DFT results

Task: estimate the HSE06 result for a vacancy of S in free-standing monolayer WS2 (2H) under 2% biaxial compression.
Answer: equilibrium charge state at midgap 0.00 e, q_max (stable charge states) 0.00 e and minimum stable defect charge q_min -1 e

Task: estimate the rev-vdW-DF2 result for an adatom of Cu on free-standing monolayer 2H-WSe2.
Answer: equilibrium charge state at midgap 0.00 e

Task: estimate the r2SCAN+rVV10 result for Cl-for-S substitution in a freestanding 2H-phase MoS2 monolayer (remark: a further charge may be stable).
Answer: equilibrium charge state at midgap 1 e